Calculated properties

Calculations on the (110) Pb4SnSSe4 surface (C2/m, monoclinic) (8.1 Å film) with DFT-PBEsol yield a CBM depth below vacuum of 3.82 eV.
Calculations on the (100) copper indium disulfide surface (Pnma, orthorhombic) (19.2 Å film) with SOGGA yield a CBM depth below vacuum of 5.01 eV. Measurements on CuInS2 (chalcopyrite, I-42d) find an electron affinity of 4.04 eV.
Calculations on a 2D form of Mo2S2SeTe with DFT-PBEsol (remark: doubtful) yield a CBM depth below vacuum of 3.60 eV.
Calculations on the (010) aluminium niobate surface (C2/c, monoclinic) (10.1 Å film) with SOGGA yield a CBM depth below vacuum of 3.96 eV.